| crystal | symmetry | system | method | remark | result |
|---|---|---|---|---|---|
| cubic Cs<sub>3</sub>AlF<sub>6</sub> | - | [111] axis strained uniaxially by -1% | r²SCAN | - | lowest zone-center optical phonon frequency (negative if imaginary) -38.28 cm^-1; average high-frequency dielectric constant 2.210; long-wavelength refractive index n<sub>∞</sub> averaged over polarisation directions 1.487; optical birefringence (extraordinary minus ordinary) 0.001 |
| In3PAs2 | P3m1 | - | GFN1-xTB (tight binding) | - | bulk modulus K 57 GPa |
| anatase TiO<sub>2</sub> | I4<sub>1</sub>/amd, no. 141 | starting from the C2/c structure | Buckingham (force field) | - | total energy with respect to the anatase phase 0.000 meV atom⁻¹ |
| GaBNSb | Pmm2, no. 25 | - | rev-vdW-DF2 | - | maximum first-shell Sb–neighbour separation r<sub>max</sub> 2.685 angstrom |
| Ag5CuGe2 | Pm | on the lattice of Ag5CuSn2 | LDA | doubtful: the k-mesh, or the interpolation on it, may be too coarse | near-Fermi-level density of states (DOS, window half-width ≈ 0.2 eV) 0.282 states/eV per atom |
| WNbSe<sub>2</sub>Te<sub>2</sub> | P3m1, no. 156 | - | PBE+D3(BJ) | - | V/N 22.7 Å³/atom |
| ScInSb<sub>2</sub>Te<sub>6</sub> | - | atomically thin sheet | GGA-PBE | doubtful | valence band maximum below the vacuum level 5.01 eV |
| TaW2Mo2C5 | P3m1 | +3% shear strain between [1-100] and [0001] | r²SCAN | - | near-Fermi-level density of states (DOS, window half-width ≈ 0.2 eV) 0.267 states/eV per atom |
| InScNP | P3m1, no. 156 | - | GGA-PBE | doubtful | static relative permittivity 15.6 |
| Sn<sub>2</sub>CO<sub>2</sub> | - | atomically thin sheet, both in-plane lattice constants changed by +6% | WC | - | strain energy 54.41 meV atom⁻¹; average in-plane stress (tensile positive) 5.115 N/m |
| Cs<sub>2</sub>Zn<sub>3</sub>N<sub>2</sub>Te | P6/mmm, no. 191 | - | PBE+D3(BJ) | doubtful: it includes the strain energy of another functional's geometry | formation energy per atom -0.10 eV atom⁻¹ |
| ordered Ta<sub>3</sub>Sn<sub>0.5</sub>Ge<sub>0.5</sub> | Pm-3, no. 200 | biaxial ε<sub>∥</sub> = +1%, (001) plane | GGA-PBEsol | - | calculated band gap 0.00 eV |